O adsorbed on monolayer Co on Rh(111) under -3% strain by r²SCAN (VASP, four layers) (remark: may be unconverged) => Δφ(θ = 1/4 ML) 0.33 eV
oxygen on Re(0001) at -2% strain by the mean of r²SCAN and BEEF-vdW (remark: may be unconverged) => Δφ(θ = 1/4 ML) 0.10 eV
O adsorbed on monolayer Ru on Re(0001) under +1.5% strain by the mean of r²SCAN and BEEF-vdW (remark: may be unconverged) => Δφ(θ = 1/4 ML) 0.52 eV